Crystal; Symmetry; System; Theory; Density of states within about 0.4 eV of the Fermi level [states/eV per atom]
Ca2Cu4ZnGe3; P-4m2; Ga substituting for Zn, 1 in 4; DFT (r2SCAN); 0.370
SrMgZnGa₂; I4̄m2, no. 119; Ge on the Ga site, sublattice concentration 1/10; DFT (PBEsol); 0.376
Ti6GeSi2; P31m; -; optB86b-vdW; 0.750
ScPd₅As; P4/mmm, no. 123; Si on the As site, sublattice concentration 1/4; r²SCAN+rVV10+SOC; 0.209